Computed values

N interstitial near the amorphous HfO2/amorphous In3GaZn2O8 interface, 0.6 Å into the amorphous In3GaZn2O8 from interface 2, bonded to 2 O at charge +3, bonded to 2 Hf + 1 In + 1 O at charge -1
functional: r²SCAN
remark: one site in one model; a metastable level in HSE06; the glass itself may hold the carrier; includes a wider rearrangement of the stack; not converged with the cell's size; the same calculation in HSE06 missed its lab check
E(+2/0) − EV, with EV of amorphous In3GaZn2O8: 1.01 eV

N substituting for O near the a-Al2O3/a-In3GaZn2O8 interface, 2.4 Å into the a-In3GaZn2O8 from interface 1
functional: r²SCAN
remark: one site in one model; one charge is only metastable; the glass itself may hold the carrier; the same calculation in HSE06 missed its lab check
E(0/-1) − EV, with EV of amorphous In3GaZn2O8: 1.22 eV